DFT results

ZnMoO4 (zinc molybdenum oxide) (space group C2/c, monoclinic) by HSE06+BSE → lowest direct exciton binding energy 0.856 eV, lowest optically allowed excitonic transition energy 3.639 eV, n_BSE(589 nm) 2.373
Ru2Co2Ag (space group I4mm, tetragonal) by r2SCAN meta-GGA (remark: doubtful: the run may have ended in a false, metastable or unconverged electronic or spin state) → G_VRH 58.55 GPa, E_Hill 144.9 GPa, elastic modulus C11 180.3 GPa, elastic modulus C12 -3.53 GPa, elastic modulus C13 124.9 GPa
ZrS3 (zirconium trisulphide) (space group P21/m, monoclinic), +4.5% shear, axes [001] and [010] by r2SCAN+D3(BJ) → electron effective mass 0.78 m_e
Rb2PbCl4 (space group C2/m, monoclinic) by DFT (PBEsol) → G_VRH 6.51 GPa, E_Hill 16.67 GPa, Poisson's ratio (Voigt–Reuss–Hill average) 0.282, longitudinal sound speed in the polycrystalline material 2.346 km/s, transverse wave speed cT in a polycrystalline solid 1.294 km/s
Sn2Ge2SeSTe2 (space group Pm, monoclinic), pressurized to 2 GPa by HSE06 hybrid DFT → theoretical VBM–CBM gap 0.39 eV
OsPd8 (space group I4/mmm) by DFT (PBEsol) (remark: doubtful: two programs disagree under PBEsol) → electronic DOS in a window of about ±0.2 eV centered on the Fermi energy 1.608 states/eV per atom, maximum atom-resolved spin moment 0.634 μ_B
Co2Mn3 (space group C2/m, monoclinic) by MACE-MPA-0 (machine-learned potential) (remark: not the ground state) → E_form -0.02 eV/atom
Mo4GaGeC2 (space group P-6m2, hexagonal) by r2SCAN meta-GGA → a 3.108 Å, c-axis length 12.73 Å, D_calc 8.574 g/cm^3, average distance from each atom to its closest neighbor 2.271 Å, shortest bond length from Ge to its first coordination sphere 2.685 Å, longest Ge–X distance (X = first-shell neighbor) 2.685 Å
PtAgRu6 (space group P4/mmm, tetragonal) by r2SCAN meta-GGA → D_calc 13.38 g/cm^3, average distance from each atom to its closest neighbor 2.690 Å, a 3.831 Å, c-axis length 7.688 Å, mean Ru-site bond distance (CN = 12) 2.712 Å
Ba2PbTe3 (space group P-3m1, trigonal), +1% equibiaxial strain in (0001) by PBE0-1/3 → theoretical VBM–CBM gap 3.25 eV
fcc argon, under biaxial strain of +1.6% in the (111) plane, other dimensions fixed by GLLB-SC (remark: doubtful) → directionally averaged hole effective mass (harmonic mean) 4.741 m_e
CsSe3 (space group P-1), +2.4% uniaxial strain along [001], other dimensions held by PBE0 → theoretical smallest valence-to-conduction band gap at the same k-point 2.562 eV
TiSnTaS6 (space group R3, rhombohedral), +0.8% equibiaxial strain in (0001) by HSE06+D3(BJ) → electronic DOS in a window of about ±0.2 eV centered on the Fermi energy 0.150 states/eV per atom, E_strain 1.356 meV/atom, direction-averaged in-plane stress σip (positive for tension) 1.314 GPa
TiSn3SSe7 (space group P3m1, trigonal), +1.5% equibiaxial strain in (0001) by PET-MAD-S 1.6+D3(BJ) (machine-learned potential) → atomic volume 25.2 A^3/atom
FeNi5 (space group Cmmm, orthorhombic) by PBEsol+DMFT → max. long-lived d moment (PM state) 2.486 μ_B, maximum short-time (τ = 0) d-shell moment 2.725 μ_B
Ti5Pb (space group Cmmm) by DFT-LDA → electronic DOS in a window of about ±0.2 eV centered on the Fermi energy 1.313 states/eV per atom